CaSeSnSr₂Te₃ in Pm, No. 6; HSE06 (remark: doubtful: it includes the strain energy of another functional's geometry); energy of mixing from Sr2CaSnTe4 and Sr2CaSnSe4 in the P2/m structure 11.33 meV/atom